DFT results

We ran PBEsol ΔSCF on r²SCAN+rVV10 geometries on a surface Hf atom (bonded to 6 O, and to N of the adsorbate; 1.8 Å below the adsorbate-free surface's top heavy atom) beside intact adsorbed 1,2,4-triazole on hydroxylated m-HfO2(-111) slab with 2.3 singly coordinated and 2.3 bridge-bonded OH groups per nm² of surface (coverage = 0.76/nm2) (remark: its lab check passed, but had no case like this; its calibration, in a metal, may not carry over; less sure for a transition metal in a compound) and found that its core-level Hf 4f7/2 binding energy (from the vacuum level of the adsorbate-free surface, calibrated to one measured line) is 21.08 eV.